DFT results

rev-vdW-DF2//r2SCAN+rVV10 gives the etch step (*O)Si(CH3)3 + HCl(g) → *OH + SiCl(CH3)3(g) (HCl breaking the last Si-O back bond) on single-silanol-terminated (101) surface of α-cristobalite SiO2 with a hydroxyl density of 4.9 nm⁻² (cell area 1.63 nm²) (remark: not checked against measurements) a ΔE_ads prior to reaction (< 0 when bound) of -0.23 eV, a reaction energy ΔE_r (free reactants → free products) of 0.22 eV, a final-state energy relative to the separated reactants (products still adsorbed) of -0.26 eV and an E_des of the gaseous product of 0.48 eV.